Simulation summary

DFT-LDA predicts that rhombohedral ordered TiPtGe₀.₅Si₀.₅ [R3m, no. 160] has a bulk modulus K of 183 GPa.
r2SCAN meta-GGA gives Mg2Hg3STe4 [R3m] a calculated bandgap of 0.00 eV.
DD-RSH-CAM predicts that tetragonal CsK₂SbO₄ [I4̄2m, no. 121] (at 5 GPa) has a calculated minimum vertical band gap of 7.252 eV.
r²SCAN+D4 gives Cs3Bi3Se5S [Cm] a ⟨ε_∞⟩ of 7.849 and a mean long-wavelength refractive index of 2.802.
r²SCAN+SOC gives rhombohedral NbAl₂C₂ [R3̄m, no. 166] a V/N of 11.9 A^3/atom.
MACE-MPA-0 (machine-learned potential) predicts that monoclinic LaGaSe₂ [P2₁, no. 4] (+2% biaxial strain in the (001) plane) has a lowest optical-branch frequency at the BZ center (negative for an imaginary mode) of 50.26 1/cm.
PBEsol+DMFT gives FePdPt2 [P4/mmm] a maximum dynamically screened moment of a d shell in the paramagnetic state of 2.932 μB and a maximum instantaneous local moment of a d shell of 3.064 μB.
PET-OMat-S (machine-learned potential) gives tetragonal TaNb₂Mo₅ [I4/mmm, no. 139] (-1.5% biaxial strain in the (001) plane, other dimensions held) a lowest optical-branch frequency at the BZ center (negative for an imaginary mode) of 129.8 1/cm.
GGA-PBEsol gives tetragonal ordered Cs₀.₅K₀.₅NaTe [P4mm, no. 99] (+2.4% biaxial strain in the (110) plane) a lowest optical-branch frequency at the BZ center (negative for an imaginary mode) of 44.82 1/cm.
r2SCAN meta-GGA predicts that KSr2O6I [R-3] (-1.5% biaxial strain in the (11-20) plane) has a static dielectric constant κ of 9.8.
vdW-DF2 predicts that orthorhombic Au₂Cu₃AgIn₂ [C222, no. 21] has a calculated bandgap of 0.00 eV.
r2SCAN meta-GGA predicts that tetragonal CdGa₂O₄ [P4̄2m, no. 111] (-1.2% biaxial strain in the (001) plane) (remark: doubtful: two programs disagree under PBEsol) has a linear birefringence (e-ray index minus o-ray index) of 0.001.
GGA-PBEsol gives monoclinic Rb₂OsO₂F₄ [C2/m, no. 12] a lowest optical-branch frequency at the BZ center (negative for an imaginary mode) of 62.69 1/cm.
GGA-PBEsol gives monoclinic Cs₄H₄TeS₃ [Cm, no. 8] an electron band mass of 0.46 m_e.
r2SCAN meta-GGA gives monoclinic Sc₄TiVPd₆ [C2/m, no. 12] (remark: doubtful) a heat of formation of -0.73 eV per atom.
GGA-PBEsol predicts that orthorhombic ordered BaSe₀.₂₅Te₀.₇₅ [Cmmm, no. 65] (+0.8% biaxial strain in the (001) plane) has a static dielectric constant κ of 13.8.